First-principles data

r2SCAN predicts that YPt2O6 (P-31m) has a magnetization of 0.10 T and a spin polarization at the Fermi level of -89 %.
r2SCAN+U predicts that Cs3PuBr6 (P2_1/c) has a magnetization of 0.13 T.
r2SCAN predicts that VPd14Pt (P4/mmm) has a magnetization of 0.093 T and a spin polarization at the Fermi level of -52 %.
r2SCAN gives Mn5Pd10In4Sb (R-3m) a magnetization of 0.79 T and a spin polarization at the Fermi level of -16 %.
r2SCAN+rVV10 predicts that NaUSn2S6 (R3) has a magnetization of 0.047 T.
r2SCAN+rVV10 predicts that MgPuBr4 (P2/m) has a magnetization of 0.39 T.
r2SCAN+rVV10 gives YbBi2O4 (P2_1/m) a magnetization of 0.051 T and a spin polarization at the Fermi level of -76 %.
r2SCAN gives NbFe4Pd (F-43m) a magnetization of 1.33 T and a spin polarization at the Fermi level of -13 %.
r2SCAN gives Y2Ga2Al (C2/m) a magnetization of 0.074 T and a spin polarization at the Fermi level of -19 %.
r2SCAN+U gives CaV4O4(PO4)4 (P-1) a magnetization of 0.069 T.
r2SCAN gives ScZr2Co3 (P-3m1) a magnetization of 0.26 T and a spin polarization at the Fermi level of 59 %.
r2SCAN+rVV10 predicts that NaAg2PuBr6 (R-3) has a magnetization of 0.20 T.
r2SCAN+U gives NaYbFeO3 (C2/m) a magnetization of 0.82 T and a spin polarization at the Fermi level of -100 %.
r2SCAN gives Ti2AuAl3 (P6_3/mmc) a magnetization of 0.19 T and a spin polarization at the Fermi level of -43 %.
r2SCAN gives Li2CaGdF8 (I-4) a magnetization of 0.48 T and a spin polarization at the Fermi level of 100 %.
r2SCAN+U predicts that CsSrTiF6 (Imma) has a magnetization of 0.072 T.
r2SCAN+rVV10 predicts that K2PaCl6 (C2/m) has a magnetization of 0.043 T.
r2SCAN+rVV10 predicts that Y5Ga2Sb2 (Cmce) has a magnetization of 0.047 T and a spin polarization at the Fermi level of 76 %.
r2SCAN predicts that SrZrNi10 (Pmmm) has a magnetization of 0.29 T and a spin polarization at the Fermi level of -53 %.
r2SCAN gives La3CrS6 (Pnnm) a magnetization of 0.15 T.
r2SCAN gives AgPd2(PO4)2 (Fddd) a magnetization of 0.076 T and a spin polarization at the Fermi level of -100 %.
r2SCAN+rVV10 predicts that CsFeUSe3 (Cmcm) has a magnetization of 0.066 T and a spin polarization at the Fermi level of -100 %.
r2SCAN+rVV10 predicts that Cs3UNp2Se6 (C2/m) has a magnetization of 0.31 T.
r2SCAN gives NiCu3 (R-3m) a magnetization of 0.094 T and a spin polarization at the Fermi level of -20 %.
r2SCAN predicts that Sc6MnGa2 (P-62m) has a magnetization of 0.020 T and a spin polarization at the Fermi level of -62 %.
r2SCAN+rVV10 predicts that Cs2CeP2S7 (C2) has a magnetization of 0.033 T.
r2SCAN+U gives CeAsO3 (P2_1/c) a magnetization of 0.16 T.
r2SCAN gives Mn2Ni3Pt3 (Pmmm) a magnetization of 1.19 T and a spin polarization at the Fermi level of -10 %.
r2SCAN+rVV10 gives Ba8Pd3Au (R-3m) a magnetization of 0.016 T and a spin polarization at the Fermi level of 29 %.
r2SCAN gives Y5Sc4 (I4/mmm) a magnetization of 0.086 T and a spin polarization at the Fermi level of -14 %.
r2SCAN gives Hf3MoMn8 (P1) a magnetization of 0.033 T and a spin polarization at the Fermi level of 21 %.
r2SCAN gives SrYOsO6 (P-31c) a magnetization of 0.086 T and a spin polarization at the Fermi level of 100 %.